Calculated properties

bare Ge(100), with buckled dimers (p(2×2)), one impact of a neutral 25 eV Ar atom, incident along the normal, on a line that passes 1.00 Å from Ge 1.6 Å below the top and 1.57 Å from Ge 3.0 Å below the top, slab at 0 K by r²SCAN molecular dynamics (remark: one trajectory, not a mean) => final KE of the retained atoms (t = 544 fs) 5.79 eV, change in potential energy ΔU at the end of the trajectory, t = 544 fs 10.35 eV, accumulated damping loss E<sub>damp</sub> to the surrounding solid at the last time step (t = 544 fs) 6.34 eV
aqueous [Fe(C<sub>8</sub>H<sub>4</sub>O<sub>4</sub>)(H<sub>2</sub>O)<sub>4</sub>]⁺ ion, octahedral, sextet, ligand bound by 2 carboxyl O; ligand, in any protonation state: phthalate by ωB97M-V/SMD//B3LYP-D4 with 12 explicit outer waters => summed IAO partial charge of the outer waters 0.52 e
amorphous SiO2 with 4.1 OH per nm², gain peak (mostly the antisymmetric Si-O stretch of O bonded to two Si) in the infrared difference spectrum (after less before, reacting groups only, field normal to the surface, 20 cm-1 line width) of the step O-H* + SiMe3(NEt2) → O-SiMe2(NEt2)* + CH4, 1.5 nm² cell by r²SCAN+rVV10 (remark: such values missed their lab check in r2SCAN+rVV10; one small patch, and a learned potential made the glass; the product may have lower forms) => harmonic wavenumber 1152 1/cm
pristine ruthenium (0001) substrate, C atom (bonded to H, 2 C and Mo; C-C 1.39 to 1.42 Å, C-Mo 2.40 Å; one of 5 alike) of intact adsorbed Mo(C6H6)2, 0.99 nm⁻² coverage by r²SCAN on r²SCAN+rVV10 geometries (remark: partly dissociated, with a bond stretched by over 18%; at best metastable, as a reacted form is lower; a charge-transfer final state, so the main line may lie higher) => net Bader charge of the core-ionized carbon atom, core-hole charge included -1.29 e, screening electrons gained by the adsorbate with the core hole (Bader count, which overstates charge transfer) 0.95
[Ru(C<sub>2</sub>H<sub>6</sub>NO)(C<sub>2</sub>H<sub>7</sub>NO)(H<sub>2</sub>O)<sub>2</sub>]2+ cation in aqueous media, octahedral, doublet, ligand bound by 1 alcohol O, 1 alcohol OH and 2 amine N, protonated at coordinated alcohol O; ligand, in any protonation state: ethanolamine by B3LYP-D4/C-PCM with no outer waters => maximum harmonic vibrational wavenumber 3808 1/cm
amorphous Ga-Zn-O with Ga:Zn = 1:5, Zn atom (bonded to 3 O and 1 H; to 4 O without the defect; 1.62 Å from the defect) at interstitial H (charge -1; as H on metal; nearest metals Zn at 1.6 Å, Zn at 1.6 Å, Zn at 2.8 Å, Zn at 2.9 Å and Zn at 3.2 Å) by DFT-r2SCAN (remark: not checked against measurements; a learned potential made the glass; usually not the lowest form at this charge; includes a lasting rearrangement of the glass; without the cell's charged background, about 0.2 eV higher per unit of positive charge; with the core hole its sign may differ) => initial-state chemical shift of the Zn 1s binding energy from its mean in the defect-free film 0.28 eV, initial-state Zn 1s core-level shift (CLS) from the same atom's binding energy in the pristine structure 0.45 eV
β-ZrF<sub>4</sub>(-111) slab, ligand transfer F* + SiBr4 → Br* + SiFBr3, which hands Br to a top Zr atom (originally bonded to 6 F), cell area 1.80 nm² by transition-state theory on rev-vdW-DF2//r²SCAN+rVV10 (remark: r2SCAN+rVV10 missed its lab check on barriers) => log10 of the reaction rate per free site (s⁻¹) from the gas at 1 Torr and 150 °C -7.7, log10 of the reaction rate per free site (s⁻¹) from the gas at 1 Torr and 250 °C -6.3, log10 of the reaction rate per free site (s⁻¹) from the gas at 1 Torr and 350 °C -5.3, log10 k<sub>ads</sub>→TS (s⁻¹) at 150 °C, adsorbed state as reactant 0.3, log10 k<sub>ads</sub>→TS (s⁻¹) at 250 °C, adsorbed state as reactant 2.4, log10 k<sub>ads</sub>→TS (s⁻¹) at 350 °C, adsorbed state as reactant 3.8
amorphous In-Ga-Zn oxide (In:Ga:Zn = 2:1:2), O atom (bonded to 1 In, 1 Ga and 1 Zn; 3.19 Å from the defect) at an O vacancy holding two H (charge +2; as one H on metal and a hydroxyl; the missing O was bonded to 1 In, 1 Ga and 1 Zn; nearest metals Ga at 1.7 Å, In at 2.3 Å, Zn at 2.4 Å, In at 3.3 Å and Zn at 3.4 Å) by LAK on r²SCAN geometries (remark: such values missed their lab check; a learned potential made the glass) => ¹⁷O C_Q 4.95 MHz
metathesis reaction ReCl<sub>5</sub> + Zn(C<sub>2</sub>H<sub>5</sub>)<sub>2</sub> → Re(C<sub>2</sub>H<sub>5</sub>)Cl<sub>4</sub> + Zn(C<sub>2</sub>H<sub>5</sub>)Cl in the gas phase by ωB97M-V//ωB97X-D3(BJ) (ωB97X-V for some structures) (remark: not checked against measurements; strong spin-orbit coupling is left out) => H(TS) − H(separated reactants) at 298 K on the triplet (S = 1) surface -19.2 kJ mol⁻¹
Ti2N [P42/mnm], S migration by the interstitial mechanism, at rest S takes a site of N and pushes that atom out, in the fastest direction, along [001], under 1 bar of S2, as if the solution stayed dilute and no compound formed by r²SCAN+rVV10 + harmonic transition-state theory on rescaled r²SCAN geometries and vibrations (remark: not checked against measurements; the lowest interstitial has a host atom off its site, which may take a high barrier to reach; in the undisturbed crystal it would dissolve less, bind to vacancies more strongly and perhaps move faster; one saddle of the network is mostly a move of host atoms, with an assumed prefactor; reaching this path from the most stable site may cost more; beyond the dilute limit, so only a formal value) => base-10 logarithm of the permeability in atoms per meter per second at 100 °C 20.4, base-10 logarithm of the permeability in atoms per meter per second at 400 °C 18.8, base-10 logarithm of the permeability in atoms per meter per second at 800 °C 18.1
Al<sub>7</sub>BN<sub>8</sub> [Cm, No. 8], C<sub>Al</sub>, ordered-alloy cell, site 4b, N coordination number 4, mean interatomic distance to these N atoms 1.90 Å by DD-RSH-CAM (remark: this method missed its lab check) => ε(−/3−) − E<sub>v</sub> 4.81 eV, E<sub>c</sub> − ε(−/3−) 1.09 eV
amorphous indium gallium zinc oxide with an atomic ratio of In:Ga:Zn = 10:1:1, H atom (neighbours In at 1.89 Å (which has 4 O), In at 2.13 Å (5 O); nearest O at 2.48 and 2.48 Å) at an O vacancy holding one H (charge -1; as H on metal; the missing O was bonded to 3 In and 1 Ga; nearest metals In at 1.8 Å, Ga at 1.9 Å, In at 2.4 Å, In at 2.8 Å and In at 3.4 Å) by LAK on r²SCAN geometries (remark: such values missed their lab check, which had only other elements; a learned potential made the glass; it may ionize in a larger cell; metals trap two of the electrons, and in HSE06 such forms are almost never as stable as charge +1) => ²H quadrupolar coupling constant (C_Q) 0.035 MHz, electric field gradient asymmetry parameter 0.57